{"formula": "Sr₅CaO₆", "sg": "C2/m", "case": "(010) facet, 10.8 Å film", "xc": "HSE12", "calculated min. direct gap [eV]": 3.154}